Simulation summary

* A-type Y2O3 in P-3m1: r²SCAN highest zone-center phonon frequency of the computed cell 503.0 cm-1
* Be4Se3O in P-43m: SevenNet-0 (machine-learned potential) highest zone-center phonon frequency of the computed cell 597.5 cm-1, ΔH_mix relative to BeSe (F-43m) and BeO (F-43m) 270.0 meV atom⁻¹
* Ba3Br2Cl4 in Amm2: GGA-PBEsol highest zone-center phonon frequency of the computed cell 202.7 cm-1, ΔH_mix relative to BaBr2 (P-62m) and BaCl2 (P-62m) 35.29 meV atom⁻¹
* K2PbF6 (potassium hexafluoroplumbate) in P-3m1: HISS highest zone-center phonon frequency of the computed cell 560.2 cm-1
* Cu2CdSnS2TeSe in P1: r²SCAN highest zone-center phonon frequency of the computed cell 314.9 cm-1, ΔH_mix relative to Cu2CdSnS2Se2 (C2) and Cu2CdSnS2Te2 (C2) 5.859 meV atom⁻¹
* BaSrMo2O8 in Pm: HSE highest zone-center phonon frequency of the computed cell 957.2 cm-1, ΔH_mix relative to BaMoO4 (P21/m) and SrMoO4 (P21/m) 10.20 meV atom⁻¹
* ZnIn3PTe3Se in P1: HSE highest zone-center phonon frequency of the computed cell 320.7 cm-1, ΔH_mix relative to ZnIn3PTe4 (P1) and ZnIn3PSe4 (P1) 4.508 meV atom⁻¹
* Al in R-3m: PET-OMAD-S (machine-learned potential) highest zone-center phonon frequency of the computed cell 419.3 cm-1
* Cs2Zn2AsP in C2/m: HSE highest zone-center phonon frequency of the computed cell 312.4 cm-1, ΔH_mix relative to CsZnP (P63/mmc) and CsZnAs (P63/mmc) 1.826 meV atom⁻¹
* Cs3Au2Cl2Br3 in I4/mmm: r²SCAN+D4 highest zone-center phonon frequency of the computed cell 178.6 cm-1
* tetragonal rutile vanadium dioxide: MACE-MPA-0 (machine-learned potential) highest zone-center phonon frequency of the computed cell 704.8 cm-1
* HgSe (mercury selenide) in C2/m: r²SCAN+rVV10 highest zone-center phonon frequency of the computed cell 200.5 cm-1